| compound | case | theory | remark | harmonic vibrational frequency [1/cm] |
|---|---|---|---|---|
| (101)-oriented alpha-cristobalite SiO2 with 4.9 Q3 Si-OH surface sites per nm² | band of the O-H stretch of hydrogen-bonded OH bonded to Si (one mode per cell) at the reacting site before the step O-MoOCl3* + H2O → O-MoOCl2(OH)* + HCl (earlier: MoOCl4 binds at O-H and loses Cl as HCl), 1.6 nm² supercell | DFT (PBEsol) | such values missed their lab check in r2SCAN+rVV10 | 3431 |